Calculated properties

| crystal | case | functional | remark | result |
|---|---|---|---|---|
| clean NiSi(010) slab (Miller indices referred to the Pnma cell with b shortest) | surface Ni atom (bonded to 5 Si, and to Ga of the adsorbate; 0.1 Å below the adsorbate-free surface's top heavy atom) beside intact adsorbed GaEt3, 0.89 nm⁻² coverage | PBEsol ΔSCF on r²SCAN+rVV10 geometries | its lab check passed, but had no case like this; the thin slab distorts; the surface is metastable, as it has a lower form; partly dissociated, with a bond stretched by over 18%; its calibration, in a metal, may not carry over; at best metastable, as a reacted form is lower | core-level Ni 2p3/2 binding energy (from the Fermi level, calibrated to one measured line) 853.12 eV |
| NiAl(110) (clean surface) | Ni atom (bonded to 4 C, and to 2 Ni and 2 Al of the surface) of intact adsorbed Ni(CO)4, 1.08 nm⁻² coverage | RPBE ΔSCF on r²SCAN+rVV10 geometries | its lab check passed, but had no case like this; partly dissociated, with a bond stretched by over 18%; at best metastable, as a reacted form is lower; less sure for a transition metal in a compound | core-level Ni 2p3/2 binding energy (from the Fermi level, calibrated to one measured line) 854.15 eV; core-level Ni 2p3/2 binding-energy shift (relative to the substrate's own line) 1.28 eV |